CrFe3 (Fm-3m); DFT-r2SCAN; site-projected magnetic moment of Cr: -2.11 μB
Sr(VO)2(PO4)2 (Fdd2); r2SCAN+U; Curie–Weiss temperature: 6.4 K